AlN, Al-site Be (Be_Al), in its lowest form at each charge; HSE06 hybrid DFT (remark: not checked against measurements); change in formation energy at a hydrostatic volume change of -1.5% (charge 0) -41 meV; change in formation energy at a hydrostatic volume change of +1.5% (charge 0) 33 meV; change in formation energy at -2% biaxial strain in the (001) plane (charge 0) -144 meV; change in formation energy at +2% biaxial strain in the (001) plane (charge 0) 121 meV; change in formation energy at -1% strain under uniaxial stress along [100] (charge 0) -24 meV; change in formation energy at +1% strain under uniaxial stress along [100] (charge 0) 23 meV
Si, Mn interstitial (Mnᵢ), in its lowest form at each charge; HSE06 hybrid DFT; change in formation energy at a hydrostatic volume change of -1.5% (charge +1, Fermi level at the valence band top) 68 meV; change in formation energy at a hydrostatic volume change of +1.5% (charge +1, Fermi level at the valence band top) -65 meV; change in formation energy at -2% biaxial strain in the (001) plane in the most favourable orientation (charge +1, Fermi level at the valence band top) 183 meV; change in formation energy at +2% biaxial strain in the (001) plane in the most favourable orientation (charge +1, Fermi level at the valence band top) 23 meV; change in formation energy at -1% strain under uniaxial stress along [110] in the most favourable orientation (charge +1, Fermi level at the valence band top) 93 meV; change in formation energy at +1% strain under uniaxial stress along [110] in the most favourable orientation (charge +1, Fermi level at the valence band top) 8 meV